DFT results

LaRuP₂ (space group P2₁/m, #11) by r2SCAN -> enthalpy of formation -1.15 eV/atom
potassium trifluorostannate(II) (space group P-1, #2) by r2SCAN -> enthalpy of formation -2.71 eV/atom
Sc2IrGe2 (space group C2/m) by r2SCAN -> enthalpy of formation -0.95 eV/atom
C₁₈H₄₈GeSi₄ (space group R3, #146) by r2SCAN+rVV10 -> enthalpy of formation -0.19 eV/atom
Ca₂PtIn₆ (space group P-3m1, #164) by r2SCAN -> enthalpy of formation -0.49 eV/atom
C₂H₉Cl₂NNiO₄ (space group P2₁, #4) by r2SCAN+U+rVV10 -> enthalpy of formation -0.87 eV/atom
AgCu2SiSe4 (space group I-42m) by r2SCAN -> enthalpy of formation -0.33 eV/atom
SnSb6Te10 (space group R-3m) by r2SCAN+rVV10 -> enthalpy of formation -0.15 eV/atom
Ta₂NbCr (space group P4/mmm, #123) by r2SCAN -> enthalpy of formation 0.08 eV/atom
RbZnO (space group Immm, #71) by r2SCAN+rVV10 -> enthalpy of formation -1.19 eV/atom
SrCoIrO₆ (space group P312, #149) by r2SCAN+U -> enthalpy of formation -1.46 eV/atom
Mn₂Sn (space group P6₃/mmc, #194) by r2SCAN -> enthalpy of formation -0.01 eV/atom
NiPt₄Ag (space group P4/mmm, #123) by r2SCAN -> enthalpy of formation -0.06 eV/atom
IrAu3Zn6 (space group P21/m) by r2SCAN -> enthalpy of formation -0.20 eV/atom
MgHf₂In₃ (space group Cmmm, #65) by r2SCAN -> enthalpy of formation -0.25 eV/atom
Pd₅Pt (space group Cmmm, #65) by r2SCAN -> enthalpy of formation -0.01 eV/atom